Crystal & Space group & System & Theory & Median mean free path of heat carriers [nm] & Median lifetime of heat-carrying phonons [ps] \\
\hline
CuB₂S₄O₁₆ & P-1, #2 & T/K = 300 & r2SCAN & 9.7 & 4.4 \\
cubic Cs$_{2}$B$_{12}$H$_{12}$ (cesium dodecaborate) & Fm$\bar{3}$ & evaluated at temperature T = 300 K & r2SCAN & 35 & 20 \\